Computed values

AlIn3Cu2 in Fmm2 / DFT (r2SCAN) / mean distance from In to its 15 nearest neighbours: 3.158 Å